{"compound": "rhombohedral Rh2(SO4)3", "space_group": "#148", "method": "HSE06", "electronic contribution to the dielectric constant": 3.59, "optical refractive index": 1.89, "double refraction": 0.010, "reflectivity below the band gap": 0.095, "electronic part of the polarisability (αel) [Å³ per formula unit]": 23.4}
{"compound": "triclinic FeSc2TiO6", "space_group": "#1", "method": "r2SCAN+U and HSE06", "electronic contribution to the dielectric constant": 4.65, "ionic permittivity": 16.4, "optical refractive index": 2.16, "double refraction": 0.053, "reflectivity below the band gap": 0.134, "electronic part of the polarisability (αel) [Å³ per formula unit]": 14.6}
{"compound": "InCr(BF4)F2", "space_group": "P1", "method": "r2SCAN+U and HSE06", "electronic contribution to the dielectric constant": 2.42, "ionic permittivity": 3.17, "optical refractive index": 1.55, "double refraction": 0.161, "reflectivity below the band gap": 0.047, "electronic part of the polarisability (αel) [Å³ per formula unit]": 11.3}
{"compound": "monoclinic BaP2O6", "space_group": "#14", "method": "HSE06", "electronic contribution to the dielectric constant": 2.60, "optical refractive index": 1.61, "double refraction": 0.021, "reflectivity below the band gap": 0.055, "electronic part of the polarisability (αel) [Å³ per formula unit]": 10.5, "measured": "BaP2O6 (amorphous): refractive index = 1.5899 (at 546.1 nm)"}